HSE06 ΔSCF on r2SCAN+rVV10 geometries run on clean α-Al2O3(0001) surface, surface Al atom (bonded to 3 O, and to I of the adsorbate; 0.4 Å above the adsorbate-free surface's top heavy atom; one of 3 alike) beside reacted TiI4 (split into I3Ti (on Al and O) and I (on Al)), adsorbed at a surface density of 0.73 × 10¹⁴ per cm² (remark: its lab check passed, but had no case like this; other products may be lower) finished: ΔBE(Al 2p3/2) vs. the substrate peak = 0.40 eV
r2SCAN ΔSCF on r2SCAN+rVV10 geometries run on bare RuAl(110), surface Al atom (bonded to 6 Ru and 4 Al, and to O of the adsorbate; level with the adsorbate-free surface's top heavy atom) beside intact adsorbed acetylacetone (enol), coverage 1.00 per nm² (remark: its lab check passed, but had no case like this) finished: ΔBE(Al 2p3/2) vs. the substrate peak = 0.66 eV, initial-state part of BE(Al 2p3/2) − BE(substrate Al 2p3/2) = 0.64 eV, ΔBE_final(Al 2p3/2) vs. substrate peak = 0.02 eV